Simulation summary

Task: estimate the r2SCAN+rVV10 result for C13H14N2O4S2 (P21).
Answer: mean atoms-in-molecules (AIM) basin volume for C 10.8 Å^3, mean atoms-in-molecules (AIM) basin volume for H 5.5 Å^3, mean atoms-in-molecules (AIM) basin volume for O 18.1 Å^3, mean atoms-in-molecules (AIM) basin volume for N 16.4 Å^3 and mean atoms-in-molecules (AIM) basin volume for S 5.6 Å^3

Q: What does r2SCAN give for V₅Mn₄Ir (P4/mmm)?
A: The incompressibility is 113 GPa.